Simulation summary

Within RPBE//rev-vdW-DF2, Hf(HBr)(NH2)Br3 on Hf/N-terminated HfN(100) (remark: the same calculation in rev-vdW-DF2 missed its lab check) is found to have a formation energy (against Hf(s), HBr(g), NH3(g) and H2(g)) of -7.35 eV.

A Zn atom (neighbours O at 1.86, 1.94, 1.97 and 2.06 Å; nearest metal In at 2.96 Å; 2.44 Å from the defect) at interstitial H (charge +1; as a hydroxyl; nearest metals Zn at 2.4 Å, Zn at 2.4 Å, Zn at 2.6 Å, Zn at 2.6 Å and In at 2.6 Å) in indium zinc oxide (amorphous, 1 In per 3 Zn) was studied in r²SCAN ΔSCF (remark: not checked against measurements; a learned potential made the glass; without the cell's charged background, about 0.2 eV higher per unit of positive charge), where its core-level Zn 2p binding-energy shift (relative to its element's mean in the defect-free film) equals 0.11 eV.

atomic N on Si-terminated NbSi2(10-12) with 15.6 Si per nm² preadsorbed (1.53 nm² cell) was studied in rev-vdW-DF2 (remark: this method missed its lab check on clean surfaces; the surface itself rearranges; the layer rearranges into a lower form than its reference; the layer has a lower arrangement that the search missed; the layer is metastable), where its formation energy (against NH3(g) and H2(g)) equals -0.18 eV and its change in adsorption energy from the clean surface (positive if weaker) equals 0.22 eV.

Within r²SCAN ΔSCF on r²SCAN+rVV10 geometries, an O atom (in C12H21O5Ti; bonded to 2 O) of the adsorbed product of the step O-Ti(C5Me5)(OMe)2* + O3 → O-Ti(OMe)2(C5Me5O3)* (earlier: Ti(C5Me5)(OMe)3 binds at O-H and loses OMe as MeOH) on hydroxylated α-cristobalite SiO2(101) (single silanols, 4.9 OH/nm²) (coverage 0.61 per nm²) (remark: its lab check passed, but had no case like this; the product may have lower forms; less sure, as electrons probably drifted into a level that the hole pulls down) is found to have a core-level O 1s binding energy (from the vacuum level of the adsorbate-free surface, calibrated to one measured line) of 540.15 eV, a core-level O 1s binding-energy shift (relative to the substrate's own line) of 2.18 eV and a final-state (screening) part of the O 1s shift (relative to the substrate's own line) of -0.70 eV.